Computed values

surface reaction RuI3_ads → RuI2_ads + I_ads on single-crystal Ru(0001) / optB88-vdW//rev-vdW-DF2 (remark: the same calculation in rev-vdW-DF2 missed its lab check) / activation energy from the adsorbed reactant: 0.09 eV
amorphous 2:1:1 indium-gallium-zinc oxide, O atom (bonded to 2 In and 1 Ga; 2.85 Å from the defect) at an O vacancy holding two H (charge 0; as two H on metals; the missing O was bonded to 1 In, 1 Ga and 2 Zn; nearest metals In at 1.9 Å, Ga at 2.0 Å, Zn at 2.1 Å, Zn at 2.2 Å and Zn at 3.6 Å) / r²SCAN (remark: not checked against measurements; a learned potential made the glass; with the core hole its sign may differ) / initial-state O 1s core-level binding energy shift relative to the O average in the defect-free film: 0.24 eV / O 1s binding energy shift without final-state effects, relative to the same atom in the absence of the defect: 0.11 eV
non-crystalline In-Zn oxide of metal composition In:Zn = 1:1, In atom (neighbours O at 2.09, 2.12, 2.19, 2.19 and 2.20 Å; nearest metal Zn at 3.04 Å; 2.13 Å from the defect) at an O vacancy (charge +1; the missing O was bonded to 2 In and 2 Zn; nearest metals Zn at 1.9 Å, In at 2.0 Å, In at 2.1 Å, Zn at 2.3 Å and Zn at 3.1 Å) / LAK on r2SCAN geometries (remark: not checked against measurements; a learned potential made the glass; it may ionize in a larger cell; the isotropic part lacks core polarization; this form is never the stable one in HSE06) / ¹¹⁵In isotropic hyperfine coupling constant: 330 MHz / ¹¹⁵In hyperfine interaction along the principal axis of weakest coupling: 302 MHz / intermediate-magnitude principal value of the ¹¹⁵In hyperfine tensor: 304 MHz / largest-magnitude eigenvalue of the In-115 hyperfine matrix: 385 MHz
InGaZnO4 (amorphous), O atom (bonded to 2 In and 1 Ga; 2.81 Å from the defect) at an O vacancy holding one H (charge +1; as H on metal; the missing O was bonded to 3 In and 1 Ga; nearest metals In at 1.9 Å, In at 2.1 Å, Ga at 2.4 Å, In at 2.4 Å and Ga at 3.3 Å) / LAK on r2SCAN geometries (remark: such values missed their lab check; a learned potential made the glass; includes a lasting rearrangement of the glass) / ¹⁷O QCC (C_Q): 4.78 MHz
regular near-interface Si–Si bond in SiO2/Si0.75Ge0.25(001) (Si0.75Ge0.25 pseudomorphic to Si), 1.6 Å into the Si0.75Ge0.25 from interface 1, total charge 0, reaction: Si-Si + H2 → Si-H + H-Si / HSE06 + transition-state theory with a kT/h prefactor (remark: one path at one site in one model; the reactants have a lower arrangement; not checked against measurements) / base-10 logarithm of the zero-point-corrected forward rate in s⁻¹ at 125 °C: -7.6 / base-10 logarithm of the zero-point-corrected forward rate in s⁻¹ at 400 °C: 1.0
Y-doped layered hexagonal Al0.75Sc0.25N (16.7% of cation sites, layers held flat), clamped to the wurtzite phase's (0001) plane at 0% biaxial strain, one quasi-random Al28Sc12Y8N48 cell / r2SCAN+rVV10 (remark: not checked against measurements) / a-axis length: 3.352 Å / c lattice parameter: 4.654 Å
bare NiSi(010), in the setting Pnma, whose b is the shortest axis, Al atom (in C4H10Al; bonded to 2 C, and to 2 Ni of the surface) of reacted AlEt3 (split into C4H10Al (on Ni) and C2H5 (on Si)), coverage 0.89 per nm² / RPBE ΔSCF on r2SCAN+rVV10 geometries (remark: not checked against measurements; the thin slab distorts; the surface is metastable, as it has a lower form; other products may be lower) / core-level Al 2p3/2 binding-energy shift (relative to Al bonded to 3 C in gaseous AlEt3, after adding the adsorbate-free surface's work function): -1.47 eV
Si dangling bond (backed by two Si and one O) near the interface of SiO2 on Si(001) under 1.5% biaxial tension, 0.7 Å into the Si from interface 2, total charge 0, reaction: Si• + H2 → Si-H + H / RPBE (remark: one path at one site in one model; the released atom ends up bonded, not free; the same calculation in HSE06 missed its lab check) / ΔE_IS vs. DB⁰ + H2(g): 0.82 eV / ΔE_TS vs. DB⁰ + H2(g): 1.23 eV / energy of the final state with respect to the neutral dangling bond plus free H2: 0.76 eV / reaction energy at infinite separation of reactants and products: 1.41 eV